Computed values

Crystal  Space group  Case  Theory  Energy relative to the unstrained cell [meV/atom]  Uniaxial stress, positive in tension [GPa]
orthorhombic AuLiTe  #70  uniaxial strain ε = -3% along [010]  PBE  1.129  -0.430